DFT results

the RPA on the spins' coupling (on r2SCAN+U's orbitals) gives Co2Mn3O8 in Pmn21 a RPA energy gain of ferromagnetic over antiparallel alignment of -67 meV per magnetic atom.
the RPA on the spins' coupling (on r2SCAN+U's orbitals) predicts that NiGaCrO4 in P4122 has a RPA energy gain of ferromagnetic over antiparallel alignment of -8 meV per magnetic atom.
the RPA on the spins' coupling (on r2SCAN+U's orbitals) predicts that CaMnF5 in C2/c, No. 15 has a RPA energy gain of ferromagnetic over antiparallel alignment of -19 meV per magnetic atom and a single-anion-mediated magnetic coupling from the RPA of -9.7 meV.
the RPA on the spins' coupling (on r2SCAN+U's orbitals) predicts that Cs2CoF5 in Cmmm, No. 65 has a RPA energy gain of ferromagnetic over antiparallel alignment of -42 meV per magnetic atom and a single-anion-mediated magnetic coupling from the RPA of -20.9 meV.
the RPA on the spins' coupling (on r2SCAN+U's orbitals) predicts that MnC4H2N8·6H2O in P-1, No. 2 (remark: too small to rank the orders) has a RPA energy gain of ferromagnetic over antiparallel alignment of 0.0 meV per magnetic atom.
the RPA on the spins' coupling (on r2SCAN+U's orbitals) predicts that delafossite AgFeO2 in R-3m has a RPA energy gain of ferromagnetic over antiparallel alignment of -14 meV per magnetic atom.
the RPA on the spins' coupling (on r2SCAN+U's orbitals) predicts that NaMnCrF6 in P321, No. 150 (remark: too small to rank the orders) has a RPA energy gain of ferromagnetic over antiparallel alignment of -2 meV per magnetic atom.
the RPA on the spins' coupling (on r2SCAN+U's orbitals) predicts that NiWO4 in P2/c has a RPA energy gain of ferromagnetic over antiparallel alignment of -7 meV per magnetic atom.